DFT results

| Crystal | Space group | Functional | Rigidity modulus [GPa] | Young's modulus of elasticity [GPa] |
|---|---|---|---|---|
| Fe4 P4 Rb1 Sr1 | #123 | r2SCAN | 31 | 76 |
| Mo1 O6 W1 | #148 | r2SCAN+U | 71 | 150 |
| Sb2 Ta1 | #12 | r2SCAN+rVV10 | 81 | 197 |
| HgZn2Al2 | Immm | r2SCAN+rVV10 | 11 | 31 |